Simulation summary

Q: What does r²SCAN give for TlYSSe (#187)?
A: The volume is 27.6 Å³/atom.

Task: estimate the PET-OMAD-S (machine-learned potential) result for Hf3TiRh2 (P4mm) (-2.25% biaxial strain in the (001) plane).
Answer: volume 17.1 Å³/atom

Task: estimate the LDA result for ordered SrBr0.25Cl0.75I (#1).
Answer: conduction-band effective mass 0.32 m0

Task: estimate the HSE06 result for ZnCuPt2 (#65).
Answer: formation energy per atom -0.48 eV/atom